Simulation summary

With rev-vdW-DF2//r²SCAN+rVV10, we obtain for the removal of one surface atom as Ni(g) on surface formed by adsorbing 21.3 H per nm² on clean NiSi(010) (Miller indices in the Pnma cell whose shortest axis is b) (simulation cell with a 1.13 nm² cross-section parallel to the surface) (remark: not checked against measurements; a rebuilt layer, which a real surface needn't reach; an upper bound; the starting surface has a lower form) a removal energy at the easiest site found, with any ligands taken from the surface of 5.86 eV. With r²SCAN+rVV10, we obtain for the removal of one surface atom as Mo(g) on molybdenum (100) surface, bare before adsorption, with 7.6 × 10¹⁴ N atoms/cm² adsorbed (simulation cell with a 0.79 nm² cross-section parallel to the surface) (remark: not checked against measurements; an upper bound; r2SCAN+rVV10's magnetism here may be an artefact) a removal energy at the easiest site found, with any ligands taken from the surface of 6.27 eV. Calculations on the removal of one surface atom as Pd(g) on palladium (111) surface, bare before adsorption, with 22.9 × 10¹⁴ H atoms/cm² adsorbed (simulation cell with a 0.79 nm² cross-section parallel to the surface) with RPBE//r²SCAN+rVV10 (remark: not checked against measurements; an upper bound; its electronic state is in doubt; r2SCAN+rVV10's magnetism here may be an artefact) yield a removal energy at the easiest site found, with any ligands taken from the surface of 4.15 eV. With rev-vdW-DF2//r²SCAN+rVV10, we obtain for the removal of one surface atom as Cu(g) on copper (111) surface, bare before adsorption, with 13.7 × 10¹⁴ I atoms/cm² adsorbed (simulation cell with a 0.66 nm² cross-section parallel to the surface) (remark: not checked against measurements; a rebuilt layer, which a real surface needn't reach; an upper bound; r2SCAN+rVV10's magnetism here may be an artefact) a removal energy at the easiest site found, with any ligands taken from the surface of 3.94 eV. With HSE06//r²SCAN+rVV10, we obtain for the removal of one surface atom as SiCl4(g) on α-quartz SiO₂(0001), 9.7 geminal silanols/nm², after 9.7 OH/nm² were exchanged for Cl (simulation cell with a 1.44 nm² cross-section parallel to the surface) (remark: not checked against measurements; a rebuilt layer, which a real surface needn't reach; an upper bound) a removal energy at the easiest site found, with any ligands taken from the surface of -0.90 eV. With r²SCAN+rVV10, we obtain for the removal of one surface atom as SiF2(g) on Si(100)-(2×1) passivated with one H per dimer atom, in which 5.1 H/nm² have been swapped for F (simulation cell with a 1.18 nm² cross-section parallel to the surface) (remark: not checked against measurements; an upper bound) a removal energy at the easiest site found, with any ligands taken from the surface of 4.97 eV. Calculations on the removal of one surface atom as NH3(g) on initially bare AlN(101̄0) surface at HBr coverage of 3.2 nm⁻² (simulation cell with a 0.93 nm² cross-section parallel to the surface) with HSE06//r²SCAN+rVV10 (remark: not checked against measurements; an upper bound) yield a removal energy at the easiest site found, with any ligands taken from the surface of 5.66 eV. Calculations on the removal of one surface atom as PtO2(g) on initially bare Pt(111), after adsorbing 15.0 O per nm² (0.80 nm² cell) with r²SCAN+rVV10 (remark: not checked against measurements; a rebuilt layer, which a real surface needn't reach; an upper bound) yield a removal energy at the easiest site found, with any ligands taken from the surface of 4.69 eV.